Computed values

Calculations on C on O's site next to Zn on Ga's site in β-Ga2O3 [C2/m] (charge +3, on the O site with 3 Ga at 1.84 to 1.94 Å and the Ga site with 4 O at 1.84 to 1.87 Å) with r²SCAN yield a net atomic charge from Bader analysis for one Ga atom 3.2 Å from the center of the defect of 1.85 e, a net atomic charge from Bader analysis for one O atom 3.3 Å from the center of the defect of -1.28 e, a net atomic charge from Bader analysis for one Ga atom 3.3 Å from the center of the defect of 1.97 e, a net atomic charge from Bader analysis for one O atom 3.5 Å from the center of the defect of -1.30 e, a net atomic charge from Bader analysis for one Ga atom 3.8 Å from the center of the defect of 1.98 e and a q_Bader(O) averaged over 2 atoms 3.9 Å from the defect center of -1.29 e.